Computed values

According to r2SCAN+rVV10, rhombohedral La2RhSe (R-3m) has a bare Drude plasma energy of 3.60 eV, a smallest principal Drude plasma energy ħω_p of 3.51 eV, an energy of the lowest-lying plasmon of 10.94 eV, an absorptance averaged over the solar spectrum in the opaque limit of 61 %, a daylight transmittance of a 10 nm film of 39 % and a width of the energy range where the principal components of Re ε differ in sign of 0.00 eV.
According to r2SCAN meta-GGA, orthorhombic Ca3Zn2Ga3 (Cmcm) has a bare Drude plasma energy of 3.68 eV, a smallest principal Drude plasma energy ħω_p of 2.94 eV, an energy of the lowest-lying plasmon of 12.61 eV, a negative of the ratio of the real to the imaginary part of the permittivity at 633 nm of 0.36, an absorptance averaged over the solar spectrum in the opaque limit of 40 % and a daylight transmittance of a 10 nm film of 26 %.
At the r2SCAN meta-GGA level, cubic TiNiRhIn (F-43m) shows a bare Drude plasma energy of 1.56 eV, a smallest principal Drude plasma energy ħω_p of 1.44 eV, an energy of the lowest-lying plasmon of 13.85 eV, an absorptance averaged over the solar spectrum in the opaque limit of 46 %, a daylight transmittance of a 10 nm film of 25 % and an absorptive part ε_2 of the interband dielectric function averaged from 800 to 2500 nm of 39.
According to r2SCAN meta-GGA, rhombohedral Sc8CN3 (R-3m) has a bare Drude plasma energy of 3.30 eV, a smallest principal Drude plasma energy ħω_p of 1.79 eV, an energy of the lowest-lying plasmon of 12.52 eV, an interband absorption onset energy of 0.33 eV, an absorptance averaged over the solar spectrum in the opaque limit of 55 % and a daylight transmittance of a 10 nm film of 49 %.